First-principles data

Al$_3$O$_3$N (space group R$\bar{3}$m), holes
functional: r²SCAN + spin-orbit coupling
Seebeck coefficient at 600 K and a carrier concentration of 1e+18 cm⁻³: 817 uV/K
Seebeck coefficient at 600 K and a carrier concentration of 1e+19 cm⁻³: 619 uV/K
Seebeck coefficient at 600 K and a carrier concentration of 1e+20 cm⁻³: 421 uV/K
Seebeck coefficient at 600 K and a carrier concentration of 1e+21 cm⁻³: 233 uV/K

Y$_2$Se$_2$S (space group Immm), 600 K
functional: r²SCAN+rVV10
median free path ℓ of the phonons that carry heat: 19 nm
median velocity of the phonons responsible for heat conduction: 2.4 km/s
median phonon lifetime (heat-carrying modes): 6.8 ps

Sr$_3$MoO$_6$ (space group R$\bar{3}$), 600 K
functional: DFT (r2SCAN)
κ$_L$: 2.8 W/(m·K)
lattice thermal conductivity without isotope scattering: 2.8 W/(m·K)
κ$_{lat}$ (grain size 100 nm): 2.1 W/(m·K)
lattice thermal diffusivity α$_L$: 1.1 mm²/s
ρc_v: 2.45 MJ/(m³ K)
heat-capacity-weighted anharmonic linewidth-to-frequency ratio in percent: 5.7

rhombohedral Ca$_3$SiO$_5$
functional: DFT (r2SCAN)
largest longitudinal piezoelectric stress constant: 0.70 C/m²
maximum longitudinal piezoelectric strain coefficient: 5.6 pC/N
max. shear d coefficient: 7.4 pC/N
magnitude of the piezoelectric charge constant under hydrostatic pressure: 1.1 pC/N
largest longitudinal piezoelectric voltage constant: 55.6 mV m/N
square of the maximum thickness-mode electromechanical coupling factor: 2.8 %